MACE-MPA-0 (machine-learned potential) predicts that MgLaNi$_2$Al$_2$ in P$\bar{3}$m1 has a G$_H$ of 36.91 GPa, an E$_{Hill}$ of 93.73 GPa, an elastic stiffness constant C$_{11}$ of 145.2 GPa, an elastic stiffness constant C$_{12}$ of 56.90 GPa, an elastic stiffness constant C$_{13}$ of 34.98 GPa and an elastic stiffness constant C$_{33}$ of 90.65 GPa.
HSE06 hybrid DFT predicts that Al$_4$NAs$_2$Sb in R3m (remark: doubtful: it includes the strain energy of another functional's geometry) has a formation energy from the elements of -0.35 eV atom⁻¹.
r2SCAN meta-GGA predicts that Ni2AuIn4 in R-3m has an electronic density of states near the Fermi level (within about 0.2 eV) of 0.466 states/eV per atom, a G$_H$ of 29.33 GPa, an E$_{Hill}$ of 79.56 GPa, an elastic stiffness constant C$_{11}$ of 118.1 GPa, an elastic stiffness constant C$_{12}$ of 76.69 GPa and an elastic stiffness constant C$_{13}$ of 76.31 GPa.
r2SCAN meta-GGA predicts that La$_2$Pd$_3$CuIn$_4$ in P$\bar{4}$m2 has a formation energy from the elements of -0.66 eV atom⁻¹.
HSE06 hybrid DFT predicts that RbTaCl$_6$ in C2/m has a calculated electronic band gap of 3.88 eV.
r2SCAN meta-GGA gives spinel CdAl$_2$O$_4$ in Fd$\bar{3}$m (at a pressure of 4 GPa) a G$_H$ of 72.08 GPa, an E$_{Hill}$ of 194.4 GPa, an elastic stiffness constant C$_{11}$ of 267.1 GPa, an elastic stiffness constant C$_{12}$ of 187.5 GPa and an elastic stiffness constant C$_{44}$ of 107.2 GPa.
GGA-PBEsol gives ScCr$_2$Ge$_2$ in I4/mmm (-1% equibiaxial strain in (001)) a magnetic moment of 0.00 μ_B/atom.
GGA-PBEsol gives CaPdSb in P6$_3$/mmc a volume of 23.7 Å^3/atom.
rev-vdW-DF2 predicts that AlB2N3 in Cm has a volume of 9.2 Å^3/atom.
PET-OMAD-S (machine-learned potential) gives Sn$_2$Hg$_2$SeTe$_3$ in Cmmm a formation energy from the elements of -0.21 eV atom⁻¹.
AM05 gives Ni$_2$CrTaO$_6$ in R3 (remark: doubtful) an electron band mass of 2.96 m0.
PET-OMat-S (machine-learned potential) gives Sr$_3$Pb$_3$N$_2$Bi$_2$ in P$\bar{3}$m1 (at a pressure of 1 GPa) a volume of 27.9 Å^3/atom.